Crystal	Case	Functional	Remark	Result
two-atom system of uncharged Mo and Os in free space	lowest-lying state found, central collision (b = 0), energy in the centre-of-mass frame	scalar-relativistic LDA	not checked against measurements	r_min(E = 300 eV) 0.942 Å; r_min(E = 1000 eV) 0.717 Å; r_min(E = 3000 eV) 0.527 Å
two-atom system of uncharged Mg and Y in free space	lowest-lying state found, central collision (b = 0), energy in the centre-of-mass frame	scalar-relativistic ωB97M-V	not checked against measurements	r_min(E = 1 eV) 2.539 Å; r_min(E = 3 eV) 2.120 Å; r_min(E = 10 eV) 1.679 Å; r_min(E = 30 eV) 1.338 Å; r_min(E = 100 eV) 0.996 Å; r_min(E = 300 eV) 0.718 Å
an isolated pair of neutral Cu and Rh atoms	lowest electronic state found, head-on collision, by centre-of-mass energy	scalar-relativistic PBE0	not checked against measurements	r_min(E = 1000 eV) 0.608 Å; r_min(E = 3000 eV) 0.4367 Å
two-atom system of uncharged Na and Ti in free space	lowest-lying state found, central collision (b = 0), energy in the centre-of-mass frame	scalar-relativistic MP2	not checked against measurements; less sure, as one determinant describes the pair poorly	r_min(E = 1 eV) 2.212 Å; r_min(E = 3 eV) 1.811 Å
an isolated pair of neutral C and Ne atoms	lowest electronic state found, head-on collision, by centre-of-mass energy	scalar-relativistic r2SCAN	not checked against measurements	r_min(E = 1 eV) 1.608 Å; r_min(E = 3 eV) 1.322 Å; r_min(E = 10 eV) 1.026 Å; r_min(E = 30 eV) 0.804 Å; r_min(E = 100 eV) 0.594 Å; r_min(E = 300 eV) 0.4196 Å
two-atom system of uncharged Mo and Ir in free space	lowest-lying state found, central collision (b = 0), energy in the centre-of-mass frame	scalar-relativistic Hartree-Fock	not checked against measurements	r_min(E = 300 eV) 0.955 Å; r_min(E = 1000 eV) 0.724 Å; r_min(E = 3000 eV) 0.530 Å
two-atom system of uncharged Pd and In in free space	lowest-lying state found, central collision (b = 0), energy in the centre-of-mass frame	scalar-relativistic Hartree-Fock	not checked against measurements	r_min(E = 1 eV) 2.077 Å; r_min(E = 3 eV) 1.956 Å; r_min(E = 10 eV) 1.736 Å; r_min(E = 30 eV) 1.502 Å; r_min(E = 100 eV) 1.222 Å; r_min(E = 300 eV) 0.961 Å
two-atom system of uncharged As and La in free space	lowest-lying state found, central collision (b = 0), energy in the centre-of-mass frame	scalar-relativistic LDA	not checked against measurements	r_min(E = 1000 eV) 0.673 Å; r_min(E = 3000 eV) 0.4754 Å
two-atom system of uncharged Mg and Sc in free space	lowest-lying state found, central collision (b = 0), energy in the centre-of-mass frame	scalar-relativistic MP2	not checked against measurements; less sure, as one determinant describes the pair poorly	r_min(E = 1 eV) 2.706 Å; r_min(E = 100 eV) 0.910 Å
an isolated pair of neutral K and Br atoms	lowest electronic state found, head-on collision, by centre-of-mass energy	scalar-relativistic CCSD(T)	not checked against measurements	r_min(E = 1000 eV) 0.537 Å
two-atom system of uncharged B and Fe in free space	lowest-lying state found, central collision (b = 0), energy in the centre-of-mass frame	scalar-relativistic PBE0	not checked against measurements	r_min(E = 1000 eV) 0.3127 Å; r_min(E = 3000 eV) 0.1918 Å
two-atom system of uncharged Be and B in free space	lowest-lying state found, central collision (b = 0), energy in the centre-of-mass frame	scalar-relativistic MP2	not checked against measurements	r_min(E = 1000 eV) 0.1447 Å; r_min(E = 3000 eV) 0.0666 Å